First-principles data

PuDy₃Na₄S₈ in R-3m was studied in DFT-r2SCAN, where its nearest neighbours (Dy–S) equals 2.75 Å, its nearest neighbours (Pu–S) equals 2.79 Å and its nearest neighbours (Na–S) equals 2.89 Å.
Within r2SCAN+rVV10, PaBaLiTe₃ in P2₁/m is found to have a nearest neighbours (Li–Te) of 2.72 Å, a nearest neighbours (Pa–Te) of 3.11 Å and a nearest neighbours (Ba–Te) of 3.46 Å.
Within DFT-r2SCAN, Be₁₅Ni₂Hf₂ in R-3m is found to have a nearest neighbours (Be–Be) of 2.12 Å, a nearest neighbours (Ni–Be) of 2.28 Å and a nearest neighbours (Hf–Ni) of 2.61 Å.
TaRh6Zn5 in Cmmm was studied in DFT-r2SCAN, where its nearest neighbours (Rh–Zn) equals 2.59 Å and its nearest neighbours (Ta–Rh) equals 2.61 Å.
Ba₆Ge₂ON in Fm-3m was studied in r2SCAN+rVV10, where its nearest neighbours (Ba–N) equals 2.68 Å, its nearest neighbours (Ba–O) equals 2.71 Å and its nearest neighbours (Ba–Ge) equals 3.81 Å.
Sr₂NH in Fd-3m was studied in DFT-r2SCAN, where its nearest neighbours (Sr–N) equals 2.59 Å and its nearest neighbours (Sr–H) equals 2.82 Å.
NiSc₂Si in P2₁/m was studied in DFT-r2SCAN, where its nearest neighbours (Ni–Si) equals 2.43 Å and its nearest neighbours (Sc–Ni) equals 2.69 Å.
RuAg₂TlCl₆ in R-3 was studied in r2SCAN+rVV10, where its nearest neighbours (Ru–Cl) equals 2.37 Å, its nearest neighbours (Ag–Cl) equals 2.71 Å and its nearest neighbours (Tl–Cl) equals 3.18 Å.
Within DFT-r2SCAN, NdCo4B in P6/mmm is found to have a nearest neighbours (Co–B) of 2.06 Å, a nearest neighbours (Co–Co) of 2.44 Å and a nearest neighbours (Nd–Co) of 2.93 Å.
CoVHf in Amm2 was studied in DFT-r2SCAN, where its nearest neighbours (V–Co) equals 2.40 Å, its nearest neighbours (V–V) equals 2.40 Å and its nearest neighbours (Hf–Co) equals 2.81 Å.
AlGa₃ in Imm2 was studied in DFT-r2SCAN, where its nearest neighbours (Ga–Al) equals 2.77 Å and its nearest neighbours (Ga–Ga) equals 2.85 Å.
Within r2SCAN+U, PuCaBr₆ in R-3 is found to have a nearest neighbours (Pu–Br) of 2.77 Å and a nearest neighbours (Ca–Br) of 2.91 Å.
Fr₄H₂S in I-42d was studied in r2SCAN+rVV10, where its nearest neighbours (Fr–H) equals 3.23 Å and its nearest neighbours (Fr–S) equals 3.36 Å.
Within DFT-r2SCAN, EuHfSi2O7 in C2 is found to have a nearest neighbours (Si–O) of 1.61 Å, a nearest neighbours (Hf–O) of 2.05 Å and a nearest neighbours (Eu–O) of 2.38 Å.
Sn₅Rh₃Sr₂ in Ibam was studied in DFT-r2SCAN, where its nearest neighbours (Rh–Sn) equals 2.63 Å and its nearest neighbours (Sr–Sn) equals 3.27 Å.
Sr6FeN5 in P63/mcm was studied in DFT-r2SCAN, where its nearest neighbours (Fe–N) equals 1.80 Å and its nearest neighbours (Sr–N) equals 2.58 Å.
Within DFT-r2SCAN, Ir₄RhY₂B₄ in Fmmm is found to have a nearest neighbours (Ir–B) of 2.12 Å, a nearest neighbours (Rh–B) of 2.14 Å and a nearest neighbours (Y–B) of 2.99 Å.
Within DFT-r2SCAN, NpAg₂Tl₂S₄ in C2/m is found to have a nearest neighbours (Ag–S) of 2.50 Å, a nearest neighbours (Np–S) of 2.73 Å and a nearest neighbours (Tl–S) of 3.25 Å.
Within r2SCAN+rVV10, GeSeS in Pmm2 is found to have a nearest neighbours (Ge–S) of 2.25 Å and a nearest neighbours (Ge–Se) of 2.36 Å.
Within DFT-r2SCAN, Ga₄Pt₂Ba₃ in C2/m is found to have a nearest neighbours (Pt–Ga) of 2.52 Å and a nearest neighbours (Ba–Ga) of 3.41 Å.
Sc₅CuSe₈ in F-43m was studied in DFT-r2SCAN, where its nearest neighbours (Cu–Se) equals 2.46 Å and its nearest neighbours (Sc–Se) equals 2.56 Å.
Within r2SCAN+rVV10, C₁₀H₁₈AuClCuN₄O₄ in C222₁ is found to have a nearest neighbours (N–H) of 1.02 Å, a nearest neighbours (H–C) of 1.08 Å, a nearest neighbours (N–C) of 1.16 Å, a nearest neighbours (O–Cl) of 1.45 Å, a nearest neighbours (N–Cu) of 1.95 Å and a nearest neighbours (Au–C) of 1.96 Å.
Within r2SCAN+rVV10, Gd₂BaTe₄ in Pnma is found to have a nearest neighbours (Gd–Te) of 3.07 Å and a nearest neighbours (Ba–Te) of 3.54 Å.
Within DFT-r2SCAN, FeMoN2 in P63/mmc is found to have a nearest neighbours (Mo–N) of 2.11 Å and a nearest neighbours (Fe–N) of 2.18 Å.